AlIn3Si2S2 (space group C2) was studied in HSE06 (remark: doubtful: it includes the strain energy of another functional's geometry), where its enthalpy of mixing ΔH_mix from the I-42d end members Al2SiS and In2SiS equals -7.160 meV per atom.